| compound | symmetry | system | method | mean bond length d_C–Al over 3 bonds of the defect C whose shortest bond to Al is the longer of the two [angstrom] | average C–Al bond length (3 bonds) for the defect C atom closer to its nearest Al [angstrom] | total spin moment m_spin [μ_B] |
|---|---|---|---|---|---|---|
| α-Al2O3 | R-3c | C on O's site next to C on O's site, charge -2, C1 symmetry | r2SCAN | 1.918 | 1.894 | 0 |